Calculated properties

We ran r2SCAN on CsMoO2(PO4) [Fddd, no. 70] and found that its calculated band gap is 3.1 eV. When C13H12F3NO2 [P21] is calculated with HSE06, the calculated band gap is 4.4 eV. When Y2Pt6Al [C2/m, no. 12] is calculated with r2SCAN, the calculated band gap is 0.0 eV. When LiThBr4 [P2/m] is calculated with r2SCAN+rVV10, the calculated band gap is 0.0 eV. We ran r2SCAN on Cu3(PO4)2 [P-3m1] and found that its calculated band gap is 1.1 eV. We ran HSE06 on K2GeCl4F2 [C2/m] and found that its calculated band gap is 4.6 eV. When La2ZnGa3 [Fmmm] is calculated with r2SCAN, the calculated band gap is 0.0 eV. When CaGa2Te4 [I-4, no. 82] is calculated with HSE06, the calculated band gap is 2.3 eV. We ran r2SCAN on Fr2ThO3 [C2/m, no. 12] and found that its calculated band gap is 3.0 eV. When stannite Cu2BeSnS4 is calculated with HSE06, the calculated band gap is 1.2 eV. When ScCoRuSi2 [I-4m2, no. 119] is calculated with HSE06, the calculated band gap is 0.0 eV. When Mg3Ga4 [Immm, no. 71] is calculated with r2SCAN, the calculated band gap is 0.0 eV. When Ba8PdAu2Zn [P2/m] is calculated with r2SCAN, the calculated band gap is 0.0 eV. When Ca3Cd2O5 [C2/m, no. 12] is calculated with HSE06, the calculated band gap is 3.1 eV. When Na2NiSeS [Cmc21, no. 36] is calculated with HSE06, the calculated band gap is 2.2 eV. We ran HSE06 on Ca3IrO6 [R-3] and found that its calculated band gap is 2.2 eV.